Computed values

We ran PBEsol on ordered HgSe0.75S0.25 [P-43m] ((001)-plane biaxial strain: -2.4%) and found that its mass per unit volume is 8.018 g/cm^3, its mean nearest-neighbour (NN) spacing is 2.591 Å, its shortest center-to-vertex distance in the S coordination polyhedron is 2.557 Å, its distance from sulfur to the furthest atom in its first coordination sphere is 2.557 Å and its strain perpendicular to the (001) plane is 3.578 %.
When the indium gallium aluminum arsenide InGa3Al2As6 [P3m1] is calculated with HSE06@PBE, the calculated minimum vertical band gap is 0.982 eV.
We ran PBE on TiN [Fm-3m] (on the lattice of TiC) and found that its mean density of states in a window of roughly ±0.2 eV centred on EF is 0.462 states/eV per atom, its Fermi velocity averaged over the Fermi surface is 6.583 10⁵ m/s, its direction-averaged Drude plasma frequency is 7.285 eV and its orientation-averaged ρλ product is 6.289 10⁻¹⁶ Ω m². In experiments on unstrained TiN (Fm-3m), the plasma energy is 7 eV.
When Sr3ZrTi2O9 [P4/mmm] is calculated with PBE, the hole effective mass (harmonic mean over directions) is 1.473 m_0.
When ordered PbSe0.5Te0.5 [P4/mmm] is calculated with r2SCAN, the electron band mass is 0.15 m_0.
We ran SevenNet-l3i5+D3(BJ) (machine-learned potential) on ordered AlSe0.5S0.5 [P-6m2] (at 4 gigapascals) and found that its average volume per atom is 21 Å3/atom.
When the iron nickel silver oxide FeNi4Ag3O8 [C2/m] is calculated with PBE+U, the heat of formation is -0.9 eV atom⁻¹.
We ran HSE06 on a nanosheet of Bi3SbTe6 and found that its calculated minimum vertical band gap is 1.558 eV.
We ran PBE on nickel monoaluminide [R-3m] (CuPt-type starting geometry) and found that its lattice parameter a is 2.731 Å, its unit-cell edge length c is 11.71 Å, its mass per unit volume is 5.644 g/cm^3, its mean nearest-neighbour (NN) spacing is 2.509 Å and its smallest separation between any nickel atom and another atom is 2.509 Å. Measurements on NiAl (Pm-3m) find a density of 5.86 g/cm³.
When the manganese mercury selenide MnHgSe2 [R3m] is calculated with PBEsol (remark: not the ground state; doubtful), the mean density of states in a window of roughly ±0.2 eV centred on EF is 0.043 states/eV per atom and the degree of spin polarisation around EF is 40.38 %.
When intermetallic Bi2Pd [I4/mmm] is calculated with PBE (remark: doubtful: it includes the strain energy of another functional's geometry), the relative total energy (C2/m phase taken as zero) is 26.37 meV/atom.
We ran r2SCAN on the barium titanium tin oxide Ba2TiSnO6 [Fm-3m] and found that its calculated band-gap energy is 3.3 eV.
When ordered Sn0.125Ge0.125Si0.75 [R3m] is calculated with PBEsol, the average volume per atom is 22 Å3/atom.
We ran PBEsol on a nanosheet of Sc2BiSbSe4Te2 (ε_biax = +2% in plane) (remark: doubtful) and found that its ionization energy is 4.8 eV.
When Ti6CN5 [P2/m] (-1.5% uniaxial strain along [010]) is calculated with r2SCAN, the mean density of states in a window of roughly ±0.4 eV centred on EF is 0.378 states/eV per atom, the strain energy is 3.401 meV/atom and the uniaxial stress (tension positive) is -7.219 GPa.
We ran AM05 on SnTe2O6 [Pa-3] and found that its average volume per atom is 17 Å3/atom.